Computed values

We ran SevenNet-l3i5 (machine-learned potential) on cubic Cu₆ZnO₈ (Fm-3m) and found that its heat of formation is -0.7 eV per atom. When trigonal HfTa₆Nb₂ (P-3m1) is calculated with HSE06 (remark: doubtful: it includes the strain energy of another functional's geometry), the heat of formation is 0.0 eV per atom.